Calculated properties

pristine GaAs(110), C atom (in CH3; bonded to 3 H, and to Ga of the surface) of the adsorbed product of the step AlMe3 → AlMe2* + Me*, coverage 0.74 per nm²
functional: r2SCAN+rVV10
remark: the product may have lower forms
bond length C-H: 1.09 Å
bond length C-Ga (to the surface): 1.97 Å
height above the adsorbate-free surface's top heavy atom: 1.6 Å

α-cristobalite SiO2(101) with 4.9 single silanols per nm², C atom (in a molecule with no bond to the surface; bonded to 3 H and C; one of 2 alike) of intact adsorbed SiH3(NEt2), coverage 0.61 per nm²
functional: r2SCAN+rVV10
bond length C-H: 1.09 Å
bond length C-C: 1.52 Å
height above the adsorbate-free surface's top heavy atom: 2.2 Å

hydroxylated (0001) surface of α-Al₂O₃ with a bridging OH density of 15.3 nm⁻², C atom (in a molecule with no bond to the surface; bonded to H, 2 C and Ru; C-C 1.41 to 1.42 Å, C-Ru 2.21 Å; one of 6 alike) of intact adsorbed (benzene)(1,3-cyclohexadiene)ruthenium, coverage 0.73 per nm²
functional: r2SCAN+rVV10
bond length C-H: 1.08 Å
height above the adsorbate-free surface's top heavy atom: 4.2 Å

monoclinic HfO₂(001) hydroxylated to 7.6 bridged OH groups/nm², C atom (bonded to H and 2 C; one of 5 alike) of intact adsorbed aniline, coverage 0.95 per nm²
functional: r2SCAN+rVV10
bond length C-H: 1.08 Å
bond length C-C: 1.39 Å
height above the adsorbate-free surface's top heavy atom: 2.7 Å

bare (0001)-oriented ruthenium surface, C atom (bonded to H and 2 C, and to Ru of the surface) of intact adsorbed 2,2,6,6-tetramethyl-3,5-heptanedione (enol), coverage 0.63 per nm²
functional: r2SCAN+rVV10
bond length C-H: 1.09 Å
shortest bond length C-C: 1.45 Å
longest bond length C-C: 1.47 Å
bond length C-Ru (to the surface): 2.28 Å
height above the adsorbate-free surface's top heavy atom: 2.1 Å

bare Ge(100), with buckled dimers (p(2×2)), C atom (in C8H13Pt; bonded to 3 H and Pt; one of 2 alike) of reacted Pt(MeCp)Me3 (split into C8H13Pt (on Ge) and CH3 (on Ge)), coverage 0.78 per nm²
functional: r2SCAN+rVV10
remark: other products may be lower
bond length C-H: 1.09 Å
bond length C-Pt: 2.08 Å
height above the adsorbate-free surface's top heavy atom: 2.4 Å